First-principles data

Q: What does GGA-PBEsol give for YRbK₂I₆ (R3)?
A: The Voigt–Reuss–Hill shear modulus is 2.96 GPa, the E_Hill is 8.10 GPa, the c11 is 15.89 GPa, the c12 is 10.89 GPa and the c13 is 8.17 GPa.

Q: What does SevenNet-l3i5 (machine-learned potential) give for SnScBa₂O₆ (Fm3̄m)?
A: The Voigt–Reuss–Hill shear modulus is 66.58 GPa, the E_Hill is 170.7 GPa, the c11 is 228.3 GPa, the c12 is 81.69 GPa, the c44 is 62.44 GPa and the νH is 0.282.

Task: estimate the GGA-PBEsol result for ordered In₀.₄Al₀.₆As (I4̄m2).
Answer: Voigt–Reuss–Hill shear modulus 33.51 GPa, E_Hill 85.86 GPa, c11 117.8 GPa, c12 28.97 GPa and c13 50.38 GPa

Q: What does GGA-PBEsol give for Pb₃Sr₂GeSb₃As (Cm)?
A: The Voigt–Reuss–Hill shear modulus is 22.43 GPa, the E_Hill is 56.28 GPa, the highest Gamma-point phonon wavenumber of the calculated cell is 165.3 cm^-1, the mixing energy relative to Sr₂Ge₄Sb₃As and Sr₂Pb₄Sb₃As in the Cm structure is 0.443 meV per atom, the νH is 0.255 and the aggregate compressional wave velocity VP is 3.113 km/s.

Q: What does PET-OMAD-S (machine-learned potential) give for Zr₃C₂ (R3̄c)?
A: The Voigt–Reuss–Hill shear modulus is 80.44 GPa, the E_Hill is 207.2 GPa, the c11 is 266.9 GPa, the c12 is 128.0 GPa, the c13 is 93.42 GPa and the c33 is 300.4 GPa.

Q: What does r²SCAN give for silver carbonate (P2₁/m) (external pressure of 4 GPa)?
A: The Voigt–Reuss–Hill shear modulus is 21.46 GPa, the E_Hill is 59.85 GPa, the νH is 0.394, the aggregate compressional wave velocity VP is 4.342 km/s and the polycrystalline transverse sound velocity is 1.815 km/s.

Q: What does PET-OMAD-S (machine-learned potential) give for stannite CdCu₂SiTe₄ (I4̄2m)?
A: The Voigt–Reuss–Hill shear modulus is 19.89 GPa, the E_Hill is 53.06 GPa, the c11 is 70.83 GPa, the c12 is 44.60 GPa, the c13 is 45.63 GPa and the c33 is 65.96 GPa.

Task: estimate the PET-OMat-S (machine-learned potential) result for Ga₂ReMnSi₂ (Imma).
Answer: Voigt–Reuss–Hill shear modulus 116.8 GPa, E_Hill 284.6 GPa, highest Gamma-point phonon wavenumber of the calculated cell 430.8 cm^-1, mixing energy relative to ReGaSi and MnGaSi in the P4/nmm structure 25.85 meV per atom, νH 0.218 and aggregate compressional wave velocity VP 5.978 km/s

Q: What does GGA-PBEsol give for KAlSi (P-6m2)?
A: The Voigt–Reuss–Hill shear modulus is 23.43 GPa, the E_Hill is 57.29 GPa, the c11 is 113.3 GPa, the c12 is 35.78 GPa and the c13 is 3.98 GPa.

Q: What does PET-OMAD-S (machine-learned potential) give for ordered SnS₀.₂Se₀.₄Te₀.₄ (R3m)?
A: The Voigt–Reuss–Hill shear modulus is 21.76 GPa, the E_Hill is 56.75 GPa, the c11 is 76.21 GPa, the c12 is 25.79 GPa, the c13 is 41.99 GPa and the c33 is 62.33 GPa.

Q: What does SevenNet-0 (machine-learned potential) give for Ca2ZnAs2 (Cmc21)?
A: The Voigt–Reuss–Hill shear modulus is 18.73 GPa, the E_Hill is 49.16 GPa, the highest Gamma-point phonon wavenumber of the calculated cell is 199.0 cm^-1, the νH is 0.312, the aggregate compressional wave velocity VP is 4.113 km/s and the polycrystalline transverse sound velocity is 2.149 km/s.

Task: estimate the PET-OMat-S (machine-learned potential) result for BaSrCaFeO5 (Imm2).
Answer: Voigt–Reuss–Hill shear modulus 43.57 GPa, E_Hill 113.5 GPa, highest Gamma-point phonon wavenumber of the calculated cell 558.1 cm^-1, mixing energy relative to BaSr₂FeO₅ and BaCa₂FeO₅ in the Immm structure 7.989 meV per atom, νH 0.303 and aggregate compressional wave velocity VP 5.533 km/s